Computed values

Formula, Space group, Theory, Remark, Magnetic moment [μB per atom]
Co₂FeRuS₅, "I4̄m2, #119", r2SCAN+rVV10, -, 0.09
Sr₂RuO₅, "C2/c, #15", DFT-HSE06, -, 0.00
Zr₃O, "Imma, #74", DFT-r2SCAN, -, 0.00
Sn2SiO4, P42/mbc, r2SCAN+rVV10, -, 0.00
Cr3Ga, Pm-3n, DFT-r2SCAN, -, 0.00
Na₂GaMoO₄, "R3̄m, #166", r2SCAN+U, -, 0.00
VSi₂O₆, "C2/c, #15", DFT-HSE06, the magnetic order is undecided, 0.00
Si₂S₅, "P2/c, #13", r2SCAN+rVV10, -, 0.00
YB₆, "Pm3̄m, #221", DFT-r2SCAN, -, 0.00
NiCoSnO₅, "P1̄, #2", r2SCAN+U+rVV10, the magnetic order is undecided, 0.38
YNiTiS₅, "Pnnm, #58", r2SCAN+rVV10, -, 0.00
SrCoSb₂S₅, "Cmcm, #63", DFT-r2SCAN, -, 0.00
ZrNb₃Mn₈, "P4̄m2, #115", DFT-r2SCAN, -, 0.00
NiMoN₂, "P6₃/mmc, #194", DFT-r2SCAN, -, 0.00
Mn2CuGa, I4/mmm, DFT-r2SCAN, -, 0.00
MgAuInSe₂, "Pccm, #49", r2SCAN+rVV10, -, 0.00
CsSrFe₃O₆, "P2₁, #4", DFT-HSE06, -, 0.00
La₂TiWS₆, "P1̄, #2", r2SCAN+rVV10, -, 0.00
CaMnO(SeO₃), "C2, #5", r2SCAN+U, -, 0.00
HfPdGe, "F4̄3m, #216", DFT-r2SCAN, -, 0.00
SnMo₂O₅, "Cc, #9", r2SCAN+rVV10, -, 0.00
CsFeO2, P21, DFT-r2SCAN, -, 0.00
Pb₃Ni₃O₁₁, "Pn3̄, #201", DFT-r2SCAN, -, 0.00
CaAlC₂, "P2₁/m, #11", r2SCAN+rVV10, -, 0.00